DFT results

## NOF<sub>3</sub> in P-3m1, No. 164
BSE on r2SCAN results
linear dichroism at the F 1s absorption edge: 3.347 Mb
Bethe-Salpeter exciton binding energy E<sub>b</sub> of the first F 1s absorption peak: 7.3 eV